{"formula": "clean ruthenium (0001) surface", "case": "reaction Ru(EtCp)2 → C14H17Ru* + H* (by C-H scission; Ru(EtCp)2 = bis(ethylcyclopentadienyl)ruthenium) at a full inhibitor layer of thiophene (bound by thiophene → C4H4S*; 2.5 per nm²), less one molecule per cell,, 1.57 nm² cell", "xc": "r2SCAN+rVV10", "remark": "an unconfirmed saddle", "C–H distance between the reacting atoms in the transition state [angstrom]": 1.64, "H–Ru distance between the reacting atoms in the transition state [angstrom]": 1.75, "C–Ru distance between the reacting atoms in the transition state [angstrom]": 2.17}